Computed values

We ran scalar-relativistic r²SCAN on a single gas-phase pair of neutral Fe and Ru atoms (lowest state identified, spin-unrestricted SCF) and found that its total spin squared ⟨S²⟩ at an interatomic distance of 0.6 Å is 2.02, its total spin squared ⟨S²⟩ at an interatomic distance of 0.7 Å is 6.03, its total spin squared ⟨S²⟩ at an interatomic distance of 0.8 Å is 6.06, its total spin squared ⟨S²⟩ at an interatomic distance of 0.9 Å is 6.11, its total spin squared ⟨S²⟩ at an interatomic distance of 1 Å is 2.08 and its total spin squared ⟨S²⟩ at an interatomic distance of 1.1 Å is 2.15.

We ran scalar-relativistic r²SCAN on a single gas-phase pair of neutral Al and Sb atoms (lowest state identified, spin-unrestricted SCF) and found that its total spin squared ⟨S²⟩ at an interatomic distance of 1.2 Å is 0.00, its total spin squared ⟨S²⟩ at an interatomic distance of 1.3 Å is 0.00, its total spin squared ⟨S²⟩ at an interatomic distance of 1.4 Å is 0.00, its total spin squared ⟨S²⟩ at an interatomic distance of 1.5 Å is 0.00, its total spin squared ⟨S²⟩ at an interatomic distance of 1.6 Å is 0.00 and its total spin squared ⟨S²⟩ at an interatomic distance of 1.8 Å is 0.00.

When a single gas-phase pair of neutral Nb and Ba atoms (lowest state identified, spin-unrestricted SCF) is calculated with scalar-relativistic r²SCAN, the total spin squared ⟨S²⟩ at an interatomic distance of 0.8 Å is 0.77, the total spin squared ⟨S²⟩ at an interatomic distance of 0.9 Å is 0.77, the total spin squared ⟨S²⟩ at an interatomic distance of 1 Å is 0.76, the total spin squared ⟨S²⟩ at an interatomic distance of 1.1 Å is 0.76, the total spin squared ⟨S²⟩ at an interatomic distance of 1.2 Å is 3.76 and the total spin squared ⟨S²⟩ at an interatomic distance of 1.3 Å is 3.76.

We ran scalar-relativistic r²SCAN on a single gas-phase pair of neutral Rb and Pd atoms (lowest state identified, spin-unrestricted SCF) and found that its total spin squared ⟨S²⟩ at an interatomic distance of 0.3 Å is 0.75, its total spin squared ⟨S²⟩ at an interatomic distance of 0.35 Å is 0.75, its total spin squared ⟨S²⟩ at an interatomic distance of 0.4 Å is 1.76, its total spin squared ⟨S²⟩ at an interatomic distance of 0.45 Å is 3.75, its total spin squared ⟨S²⟩ at an interatomic distance of 0.5 Å is 0.77 and its total spin squared ⟨S²⟩ at an interatomic distance of 0.6 Å is 0.75.

When a single gas-phase pair of neutral Ca and Mn atoms (lowest state identified, spin-unrestricted SCF) is calculated with scalar-relativistic r²SCAN, the total spin squared ⟨S²⟩ at an interatomic distance of 0.2 Å is 0.75, the total spin squared ⟨S²⟩ at an interatomic distance of 0.25 Å is 0.75, the total spin squared ⟨S²⟩ at an interatomic distance of 0.3 Å is 0.77, the total spin squared ⟨S²⟩ at an interatomic distance of 0.35 Å is 0.77, the total spin squared ⟨S²⟩ at an interatomic distance of 0.4 Å is 0.77 and the total spin squared ⟨S²⟩ at an interatomic distance of 0.45 Å is 0.76.

When a single gas-phase pair of neutral Kr and Ta atoms (lowest state identified, spin-unrestricted SCF) is calculated with scalar-relativistic r²SCAN, the total spin squared ⟨S²⟩ at an interatomic distance of 0.35 Å is 0.76, the total spin squared ⟨S²⟩ at an interatomic distance of 0.4 Å is 0.76, the total spin squared ⟨S²⟩ at an interatomic distance of 0.45 Å is 3.75, the total spin squared ⟨S²⟩ at an interatomic distance of 0.5 Å is 0.80, the total spin squared ⟨S²⟩ at an interatomic distance of 0.6 Å is 0.77 and the total spin squared ⟨S²⟩ at an interatomic distance of 0.7 Å is 0.76.

We ran scalar-relativistic r²SCAN on an isolated pair of neutral C and Al atoms (lowest electronic state found, spin-unrestricted) and found that its total spin squared ⟨S²⟩ at an interatomic distance of 1.3 Å is 1.32, its total spin squared ⟨S²⟩ at an interatomic distance of 1.4 Å is 1.38, its total spin squared ⟨S²⟩ at an interatomic distance of 1.5 Å is 1.40 and its total spin squared ⟨S²⟩ at an interatomic distance of 1.6 Å is 3.76.

We ran scalar-relativistic r²SCAN on a single gas-phase pair of neutral C and Ni atoms (lowest state identified, spin-unrestricted SCF) and found that its total spin squared ⟨S²⟩ at an interatomic distance of 0.1 Å is 2.01, its total spin squared ⟨S²⟩ at an interatomic distance of 0.125 Å is 2.02, its total spin squared ⟨S²⟩ at an interatomic distance of 0.15 Å is 2.03, its total spin squared ⟨S²⟩ at an interatomic distance of 0.2 Å is 2.04, its total spin squared ⟨S²⟩ at an interatomic distance of 0.25 Å is 2.05 and its total spin squared ⟨S²⟩ at an interatomic distance of 0.3 Å is 2.04.

We ran scalar-relativistic r²SCAN on a single gas-phase pair of neutral Zr and Re atoms (lowest state identified, spin-unrestricted SCF) and found that its total spin squared ⟨S²⟩ at an interatomic distance of 0.8 Å is 0.76, its total spin squared ⟨S²⟩ at an interatomic distance of 0.9 Å is 0.75, its total spin squared ⟨S²⟩ at an interatomic distance of 1 Å is 0.75, its total spin squared ⟨S²⟩ at an interatomic distance of 1.1 Å is 0.75, its total spin squared ⟨S²⟩ at an interatomic distance of 1.2 Å is 0.75 and its total spin squared ⟨S²⟩ at an interatomic distance of 1.3 Å is 0.75.

We ran scalar-relativistic r²SCAN on an isolated pair of neutral P and Hg atoms (lowest electronic state found, spin-unrestricted) and found that its total spin squared ⟨S²⟩ at an interatomic distance of 2 Å is 0.76, its total spin squared ⟨S²⟩ at an interatomic distance of 2.2 Å is 3.76, its total spin squared ⟨S²⟩ at an interatomic distance of 2.4 Å is 3.76 and its total spin squared ⟨S²⟩ at an interatomic distance of 2.6 Å is 3.76.

When a single gas-phase pair of neutral Sr and In atoms (lowest state identified, spin-unrestricted SCF) is calculated with scalar-relativistic r²SCAN, the total spin squared ⟨S²⟩ at an interatomic distance of 2.2 Å is 3.76, the total spin squared ⟨S²⟩ at an interatomic distance of 2.4 Å is 3.76, the total spin squared ⟨S²⟩ at an interatomic distance of 2.6 Å is 3.76 and the total spin squared ⟨S²⟩ at an interatomic distance of 2.8 Å is 3.76.

When a single gas-phase pair of neutral Rh and Sb atoms (lowest state identified, spin-unrestricted SCF) is calculated with scalar-relativistic r²SCAN, the total spin squared ⟨S²⟩ at an interatomic distance of 0.35 Å is 6.02, the total spin squared ⟨S²⟩ at an interatomic distance of 0.4 Å is 6.02, the total spin squared ⟨S²⟩ at an interatomic distance of 0.45 Å is 2.01, the total spin squared ⟨S²⟩ at an interatomic distance of 0.5 Å is 3.01, the total spin squared ⟨S²⟩ at an interatomic distance of 0.6 Å is 1.02 and the total spin squared ⟨S²⟩ at an interatomic distance of 0.7 Å is 2.01.

When an isolated pair of neutral Cl and Cu atoms (lowest electronic state found, spin-unrestricted) is calculated with scalar-relativistic r²SCAN, the total spin squared ⟨S²⟩ at an interatomic distance of 0.2 Å is 2.01, the total spin squared ⟨S²⟩ at an interatomic distance of 0.25 Å is 2.00, the total spin squared ⟨S²⟩ at an interatomic distance of 0.3 Å is 2.01, the total spin squared ⟨S²⟩ at an interatomic distance of 0.35 Å is 2.01, the total spin squared ⟨S²⟩ at an interatomic distance of 0.4 Å is 2.01 and the total spin squared ⟨S²⟩ at an interatomic distance of 0.45 Å is 2.01.

When a single gas-phase pair of neutral Kr and Nb atoms (lowest state identified, spin-unrestricted SCF) is calculated with scalar-relativistic r²SCAN, the total spin squared ⟨S²⟩ at an interatomic distance of 2.2 Å is 8.76, the total spin squared ⟨S²⟩ at an interatomic distance of 2.4 Å is 8.75, the total spin squared ⟨S²⟩ at an interatomic distance of 2.6 Å is 8.75 and the total spin squared ⟨S²⟩ at an interatomic distance of 2.8 Å is 8.75.

When a single gas-phase pair of neutral As and Ir atoms (lowest state identified, spin-unrestricted SCF) is calculated with scalar-relativistic r²SCAN, the total spin squared ⟨S²⟩ at an interatomic distance of 0.35 Å is 2.01, the total spin squared ⟨S²⟩ at an interatomic distance of 0.4 Å is 2.01, the total spin squared ⟨S²⟩ at an interatomic distance of 0.45 Å is 2.04, the total spin squared ⟨S²⟩ at an interatomic distance of 0.5 Å is 2.02, the total spin squared ⟨S²⟩ at an interatomic distance of 0.6 Å is 2.01 and the total spin squared ⟨S²⟩ at an interatomic distance of 0.7 Å is 2.01.

We ran scalar-relativistic r²SCAN on an isolated system of two neutral indium atoms (lowest state identified, spin-unrestricted SCF) and found that its total spin squared ⟨S²⟩ at an interatomic distance of 2.4 Å is 2.01 and its total spin squared ⟨S²⟩ at an interatomic distance of 2.6 Å is 2.01.

We ran scalar-relativistic r²SCAN on an isolated pair of neutral Cu and Bi atoms (lowest electronic state found, spin-unrestricted) and found that its total spin squared ⟨S²⟩ at an interatomic distance of 1.4 Å is 2.01, its total spin squared ⟨S²⟩ at an interatomic distance of 1.5 Å is 2.01, its total spin squared ⟨S²⟩ at an interatomic distance of 1.6 Å is 2.01, its total spin squared ⟨S²⟩ at an interatomic distance of 1.8 Å is 2.01, its total spin squared ⟨S²⟩ at an interatomic distance of 2 Å is 2.01 and its total spin squared ⟨S²⟩ at an interatomic distance of 2.2 Å is 2.01.

We ran scalar-relativistic r²SCAN on an isolated pair of neutral O and Rb atoms (lowest electronic state found, spin-unrestricted) and found that its total spin squared ⟨S²⟩ at an interatomic distance of 0.15 Å is 3.75, its total spin squared ⟨S²⟩ at an interatomic distance of 0.2 Å is 3.75, its total spin squared ⟨S²⟩ at an interatomic distance of 0.25 Å is 0.76, its total spin squared ⟨S²⟩ at an interatomic distance of 0.3 Å is 0.76, its total spin squared ⟨S²⟩ at an interatomic distance of 0.35 Å is 0.76 and its total spin squared ⟨S²⟩ at an interatomic distance of 0.4 Å is 0.75.

We ran scalar-relativistic r²SCAN on an isolated system of two neutral germanium atoms (lowest state identified, spin-unrestricted SCF) and found that its total spin squared ⟨S²⟩ at an interatomic distance of 0.25 Å is 2.00, its total spin squared ⟨S²⟩ at an interatomic distance of 0.3 Å is 0.00, its total spin squared ⟨S²⟩ at an interatomic distance of 0.35 Å is 0.00, its total spin squared ⟨S²⟩ at an interatomic distance of 0.4 Å is 0.00, its total spin squared ⟨S²⟩ at an interatomic distance of 0.45 Å is 6.00 and its total spin squared ⟨S²⟩ at an interatomic distance of 0.5 Å is 2.01.

When a single gas-phase pair of neutral Ba and Hg atoms (lowest state identified, spin-unrestricted SCF) is calculated with scalar-relativistic r²SCAN, the total spin squared ⟨S²⟩ at an interatomic distance of 0.4 Å is 2.01, the total spin squared ⟨S²⟩ at an interatomic distance of 0.45 Å is 2.01, the total spin squared ⟨S²⟩ at an interatomic distance of 0.5 Å is 2.01, the total spin squared ⟨S²⟩ at an interatomic distance of 0.6 Å is 2.01, the total spin squared ⟨S²⟩ at an interatomic distance of 0.7 Å is 2.01 and the total spin squared ⟨S²⟩ at an interatomic distance of 0.8 Å is 2.04.

When a single gas-phase pair of neutral Kr and Cd atoms (lowest state identified, spin-unrestricted SCF) is calculated with scalar-relativistic r²SCAN, the total spin squared ⟨S²⟩ at an interatomic distance of 2.2 Å is 0.00, the total spin squared ⟨S²⟩ at an interatomic distance of 2.4 Å is 0.00, the total spin squared ⟨S²⟩ at an interatomic distance of 2.6 Å is 0.00, the total spin squared ⟨S²⟩ at an interatomic distance of 2.8 Å is 0.00, the total spin squared ⟨S²⟩ at an interatomic distance of 3 Å is 0.00 and the total spin squared ⟨S²⟩ at an interatomic distance of 3.25 Å is 0.00.

We ran scalar-relativistic r²SCAN on a single gas-phase pair of neutral Cd and Re atoms (lowest state identified, spin-unrestricted SCF) and found that its total spin squared ⟨S²⟩ at an interatomic distance of 1.5 Å is 3.83, its total spin squared ⟨S²⟩ at an interatomic distance of 1.6 Å is 3.88, its total spin squared ⟨S²⟩ at an interatomic distance of 1.8 Å is 3.85, its total spin squared ⟨S²⟩ at an interatomic distance of 2 Å is 8.83, its total spin squared ⟨S²⟩ at an interatomic distance of 2.2 Å is 8.84 and its total spin squared ⟨S²⟩ at an interatomic distance of 2.4 Å is 8.85.

We ran scalar-relativistic r²SCAN on a single gas-phase pair of neutral Cl and Ar atoms (lowest state identified, spin-unrestricted SCF) and found that its total spin squared ⟨S²⟩ at an interatomic distance of 2.8 Å is 0.76 and its total spin squared ⟨S²⟩ at an interatomic distance of 3 Å is 0.76.

When an isolated pair of neutral Sr and Hg atoms (lowest electronic state found, spin-unrestricted) is calculated with scalar-relativistic r²SCAN, the total spin squared ⟨S²⟩ at an interatomic distance of 0.35 Å is 2.01, the total spin squared ⟨S²⟩ at an interatomic distance of 0.4 Å is 6.01, the total spin squared ⟨S²⟩ at an interatomic distance of 0.45 Å is 6.01, the total spin squared ⟨S²⟩ at an interatomic distance of 0.5 Å is 6.01, the total spin squared ⟨S²⟩ at an interatomic distance of 0.6 Å is 6.01 and the total spin squared ⟨S²⟩ at an interatomic distance of 0.7 Å is 2.04.

When a single gas-phase pair of neutral W and Bi atoms (lowest state identified, spin-unrestricted SCF) is calculated with scalar-relativistic r²SCAN, the total spin squared ⟨S²⟩ at an interatomic distance of 1.6 Å is 3.79, the total spin squared ⟨S²⟩ at an interatomic distance of 1.8 Å is 3.79, the total spin squared ⟨S²⟩ at an interatomic distance of 2 Å is 3.85, the total spin squared ⟨S²⟩ at an interatomic distance of 2.2 Å is 4.02 and the total spin squared ⟨S²⟩ at an interatomic distance of 2.4 Å is 4.41.

We ran scalar-relativistic r²SCAN on a single gas-phase pair of neutral Al and Ge atoms (lowest state identified, spin-unrestricted SCF) and found that its total spin squared ⟨S²⟩ at an interatomic distance of 1.1 Å is 0.76, its total spin squared ⟨S²⟩ at an interatomic distance of 1.2 Å is 0.76, its total spin squared ⟨S²⟩ at an interatomic distance of 1.3 Å is 0.77, its total spin squared ⟨S²⟩ at an interatomic distance of 1.4 Å is 0.77, its total spin squared ⟨S²⟩ at an interatomic distance of 1.5 Å is 0.77 and its total spin squared ⟨S²⟩ at an interatomic distance of 1.6 Å is 0.78.

We ran scalar-relativistic r²SCAN on a single gas-phase pair of neutral Si and Os atoms (lowest state identified, spin-unrestricted SCF) and found that its total spin squared ⟨S²⟩ at an interatomic distance of 0.25 Å is 0.00, its total spin squared ⟨S²⟩ at an interatomic distance of 0.3 Å is 2.01, its total spin squared ⟨S²⟩ at an interatomic distance of 0.35 Å is 2.01, its total spin squared ⟨S²⟩ at an interatomic distance of 0.4 Å is 0.00, its total spin squared ⟨S²⟩ at an interatomic distance of 0.45 Å is 0.00 and its total spin squared ⟨S²⟩ at an interatomic distance of 0.5 Å is 0.00.

We ran scalar-relativistic r²SCAN on a single gas-phase pair of neutral P and Mn atoms (lowest state identified, spin-unrestricted SCF) and found that its total spin squared ⟨S²⟩ at an interatomic distance of 1.1 Å is 2.01, its total spin squared ⟨S²⟩ at an interatomic distance of 1.2 Å is 2.01, its total spin squared ⟨S²⟩ at an interatomic distance of 1.3 Å is 6.03, its total spin squared ⟨S²⟩ at an interatomic distance of 1.4 Å is 2.08, its total spin squared ⟨S²⟩ at an interatomic distance of 1.5 Å is 6.08 and its total spin squared ⟨S²⟩ at an interatomic distance of 1.6 Å is 6.14.

When a single gas-phase pair of neutral N and O atoms (lowest state identified, spin-unrestricted SCF) is calculated with scalar-relativistic r²SCAN, the total spin squared ⟨S²⟩ at an interatomic distance of 0.25 Å is 3.75, the total spin squared ⟨S²⟩ at an interatomic distance of 0.3 Å is 3.75, the total spin squared ⟨S²⟩ at an interatomic distance of 0.35 Å is 0.75, the total spin squared ⟨S²⟩ at an interatomic distance of 0.4 Å is 0.75, the total spin squared ⟨S²⟩ at an interatomic distance of 0.45 Å is 0.75 and the total spin squared ⟨S²⟩ at an interatomic distance of 0.5 Å is 0.75.

We ran scalar-relativistic r²SCAN on an isolated system of two neutral argon atoms (lowest state identified, spin-unrestricted SCF) and found that its total spin squared ⟨S²⟩ at an interatomic distance of 2.8 Å is 0.00, its total spin squared ⟨S²⟩ at an interatomic distance of 3 Å is 0.00 and its total spin squared ⟨S²⟩ at an interatomic distance of 3.25 Å is 0.00.

We ran scalar-relativistic r²SCAN on a single gas-phase pair of neutral Sc and Rb atoms (lowest state identified, spin-unrestricted SCF) and found that its total spin squared ⟨S²⟩ at an interatomic distance of 1.2 Å is 1.00, its total spin squared ⟨S²⟩ at an interatomic distance of 1.3 Å is 2.09, its total spin squared ⟨S²⟩ at an interatomic distance of 1.4 Å is 2.01, its total spin squared ⟨S²⟩ at an interatomic distance of 1.5 Å is 2.01, its total spin squared ⟨S²⟩ at an interatomic distance of 1.6 Å is 2.03 and its total spin squared ⟨S²⟩ at an interatomic distance of 1.8 Å is 2.04.

When a single gas-phase pair of neutral Cr and Tc atoms (lowest state identified, spin-unrestricted SCF) is calculated with scalar-relativistic r²SCAN, the total spin squared ⟨S²⟩ at an interatomic distance of 1.2 Å is 0.78, the total spin squared ⟨S²⟩ at an interatomic distance of 1.3 Å is 0.79, the total spin squared ⟨S²⟩ at an interatomic distance of 1.4 Å is 0.93, the total spin squared ⟨S²⟩ at an interatomic distance of 1.5 Å is 0.88, the total spin squared ⟨S²⟩ at an interatomic distance of 1.6 Å is 1.14 and the total spin squared ⟨S²⟩ at an interatomic distance of 1.8 Å is 2.02.